First-principles data

| Crystal | Theory | Work of adhesion to Ni(111) by r2SCAN+rVV10 [J/m²] |
|---|---|---|
| rock-salt titanium monocarbide | r2SCAN+rVV10 | 3.40 |